Simulation summary

ZrGeSb in P4/nmm by HSE06 with spin-orbit coupling => theoretical band-gap energy 0.00 eV
In3VO6 in R-3 by HSE06 hybrid DFT => theoretical band-gap energy 1.76 eV